Simulation summary

## Hf grain-boundary diffusion in the Σ = 11 (113)[1-10] symmetric tilt GB of FCC Rh
DFT-PBEsol results
remark: the same calculation in r2SCAN missed its lab check
total activation energy for diffusion along [1-10]: 2.67 eV
total activation energy for diffusion along [33-2]: 3.55 eV
change in diffusion activation energy from bulk to boundary (direction of lowest activation energy): -1.19 eV
activation energy of the triple product sδD_gb minus that of bulk diffusion (easiest direction): -1.46 eV

## a-Ga-Zn-O (cation ratio Ga:Zn = 1:5), Zn atom (with a share of the trapped electrons; neighbours O at 1.95 and 2.13 Å; H at 1.64 Å; nearest metal Zn at 2.40 Å; 1.6 Å from the defect) at an O vacancy holding one H (charge -1; as H on metal; the missing O was bonded to 1 Ga and 3 Zn; nearest metals Zn at 1.6 Å, Zn at 2.2 Å, Zn at 2.2 Å, Ga at 2.3 Å and Zn at 3.3 Å)
DFT-r2SCAN results
remark: not checked against measurements; a learned potential made the glass; it may ionize in a larger cell; metals trap two of the electrons, and in HSE06 such forms are almost never as stable as charge +1; without the cell's charged background, about 0.2 eV higher per unit of positive charge; with the core hole its sign may differ
initial-state Zn 1s core-level binding energy shift relative to the Zn average in the defect-free film: 1.07 eV
initial-state contribution to the Zn 1s binding energy shift, referenced to the same atom with no defect present: 1.04 eV

## cubic Y2O3 (space group Ia-3), Co on Y's site, on the Y site with 6 O neighbours at a mean 2.28 Å, net spin 3 μB at charge +1 and 4 μB at charge 0, in a metastable form at charge +1
DFT-r2SCAN results
remark: the same atoms are lower as another defect; the host also self-traps holes; such energies were too low in their lab check
Franck-Condon photoionization energy for hole release from charge +1: 1.77 eV

## amorphous 2:3:1 indium-gallium-zinc oxide, metal with a share of the trapped electrons at an O vacancy holding one H (charge -1; with two electrons trapped on metals)
r2SCAN ΔSCF results
remark: not checked against measurements; a learned potential made the glass; without the cell's charged background, about 0.2 eV higher per unit of positive charge; some sites may ionize in a larger cell; some sites aren't minima in HSE06; some sites include a lasting rearrangement of the glass; most sites are probably less stable than at charge +1
In 3d BE shift vs. the defect-free film's In mean (average of the 6 sites with 3 O as bonded neighbors): -0.58 eV
In 3d BE shift vs. the defect-free film's In mean (average of the 14 sites with 4 O as bonded neighbors): -0.37 eV
In 3d BE shift vs. the defect-free film's In mean (average of the 3 sites with 5 O as bonded neighbors): -0.42 eV

## diamond cubic Si (space group Fd-3m), As on Si's site next to Pt on Si's site, net spin 0 μB at charge +1 and 1 μB at charge 0
DD-r2SCAN results
remark: such values missed their lab check
relaxation energy in charge state +1, from the equilibrium geometry of charge state 0: 0.12 eV
SHR in charge state +1, from the geometry of charge state 0: 6.0
effective phonon energy ħΩ in charge state +1, along the +1/0 configuration coordinate: 20 meV
relaxation energy in charge state 0, from the equilibrium geometry of charge state +1: 0.12 eV
SHR in charge state 0, from the geometry of charge state +1: 5.8
effective phonon energy ħΩ in charge state 0, along the +1/0 configuration coordinate: 20 meV

## initially bare amorphous HfO2, then modified (O replaced by 2 Br: 0.8 per nm²), recoil ejection of Br from the surface, kick along the outward normal to the Br atom, which has 2 Br-Hf bonds to the surface and lies 0.40 Å below the highest atom, 1.19 nm² cell at 0 K, one trajectory after a recoil of 6.696 eV
r2SCAN molecular dynamics results
remark: the fragment may still share charge with the slab where its flight was stopped; a learned potential made the glass
maximum force opposing ejection of the Br atom: 1.93 eV/Å
outward z-displacement of Br at max. force: 0.83 Å
angle between the flight direction and the surface normal as the Br comes clear: 20 deg
in-plane Ek of the Br recoil as it escapes the surface: 0.23 eV
substrate kinetic energy as the bromine atom escapes from the surface: 0.14 eV
max atomic displacement (slab atoms, at the time of Br escape): 0.33 Å

## one Ar atom on free-standing graphene with a trivacancy
transition-state theory on rev-vdW-DF2 on r2SCAN+rVV10 geometries results
remark: not checked against measurements; assumes that the spin changes freely; rough, by a factor of ten or more; no tunnelling
log10 k (through-sheet barrier-crossing rate k in s⁻¹ per opening, from gas at 1 bar, 25 °C): -73.0
log10 k (through-sheet barrier-crossing rate k in s⁻¹ per opening, from gas at 1 bar, 400 °C): -29.2

## polar orthorhombic (Pca21) ZrO2 with V on 6.25% of the cation sites and N on 3.12% of the anion sites, stress-free, one quasi-random Zr30V2O62N2 cell, single domain, axis 1 the long one and 3 along the polarization as counted from fluorite
DFT-PBEsol results
remark: not checked against measurements
elastic constant C11: 306 GPa
elastic constant C22: 353 GPa
elastic constant C33: 352 GPa
elastic constant C23: 119 GPa
elastic constant C13: 94 GPa
elastic constant C12: 118 GPa

## bixbyite diindium trioxide (space group Ia-3, no. 206), Os-on-In substitution, charge +2, spin 3/2, on the In site with 6 O at a mean 2.18 Å, about S6 symmetry, nucleus: O with 1 Os at 1.97 Å and 3 In at 2.24 to 2.33 Å, 1.97 Å from the atom with the most spin, mean of 6 alike
DD-PBE0 on HSE06 geometries results
¹⁷O isotropic hyperfine coupling constant: -2.28 MHz
¹⁷O anisotropic HFCC A_aniso (A∥ = A_iso + 2A_aniso): 3.13 MHz
¹⁷O CQ: -3.59 MHz
spin density integrated over the atom's Voronoi cell: 0.108 electrons

## SnH3Cl + AlH3 → SnH4 + AlH2Cl (gas-phase ligand exchange)
ωB97X-D3(BJ) results
activation entropy at 298 K and 1 bar relative to the separated reactants on the singlet surface: -135.7 J/(mol K)
ΔZPVE from the separated reactants to the singlet TS: 9.0 kJ mol⁻¹

## polar orthorhombic (Pca21) ZrO2, clamped to the polar phase's (011) plane at -1% biaxial strain, in its own lowest orientation
HSE06 on r2SCAN+rVV10 geometries results
remark: not checked against measurements
energy above the polar Pca2_1 film: 0.0 meV per formula unit

## reaction Mo(PhEt)2* → Mo(PhEt)* + PhEt* on Mo(110) precovered with 1.1 PhEt per nm², 1.75 nm² cell, PhEt: ethylbenzene
optB88-vdW//rev-vdW-DF2 results
remark: the same calculation in rev-vdW-DF2 missed its lab check on clean surfaces' barriers; the clean surface's value is doubtful; only an estimate, as no saddle converged
ETS(covered) − ETS(clean), both relative to the gas phase: 0.29 eV